Calculated properties

Calculations on Y$_{2}$Si$_{2}$S$_{7}$ [C2/m] with SevenNet-l3i5 (machine-learned potential) (remark: without LO-TO splitting) yield a highest zone-center phonon of 545 cm-1. With PET-OMat-S (machine-learned potential), we obtain for WRuCoNi [Pmmm] (+1% biaxial strain parallel to (001)) (remark: without LO-TO splitting) a highest zone-center phonon of 244 cm-1. Calculations on YAuAgAl [F$\bar{4}$3m] with WC (remark: without LO-TO splitting) yield a highest zone-center phonon of 211 cm-1. With SevenNet-l3i5 (machine-learned potential), we obtain for CsTaO$_{3}$ (cesium tantalate) [Cmmm] (remark: without LO-TO splitting) a highest zone-center phonon of 651 cm-1. With SevenNet-0 (machine-learned potential), we obtain for Sr$_{2}$HgMoO$_{6}$ [I4/m] (remark: without LO-TO splitting) a highest zone-center phonon of 756 cm-1. With r2SCAN, we obtain for K$_{2}$Au$_{2}$Se$_{3}$S [Amm2] (remark: without LO-TO splitting) a highest zone-center phonon of 310 cm-1. Calculations on In$_{4}$Ga$_{3}$P$_{3}$As$_{4}$ [R3m] (+3% strain along the [0001] axis, no transverse cell relaxation) with PBEsol (remark: without LO-TO splitting) yield a highest zone-center phonon of 334 cm-1. With PET-OMat-S (machine-learned potential), we obtain for KAuS$_{2}$ [P4/mbm] (remark: without LO-TO splitting) a highest zone-center phonon of 321 cm-1. Calculations on Ru5Ge [P-3m1] (on the lattice of Fe5Ge) with PET-OMat-S (machine-learned potential) (remark: without LO-TO splitting) yield a highest zone-center phonon of 334 cm-1. With r2SCAN, we obtain for VFeF$_{6}$ [R$\bar{3}$] ((0001) in-plane biaxial strain of +2%, no out-of-plane cell relaxation) (remark: without LO-TO splitting) a highest zone-center phonon of 550 cm-1. With r²SCAN+rVV10, we obtain for AlSnTe$_{3}$ [P$\bar{3}$1m] (remark: without LO-TO splitting) a highest zone-center phonon of 277 cm-1. With PET-OMat-S (machine-learned potential), we obtain for ZnSnBi$_{2}$ [I$\bar{4}$2d] (+0.75% uniaxial deformation along [001]) (remark: without LO-TO splitting) a highest zone-center phonon of 160 cm-1.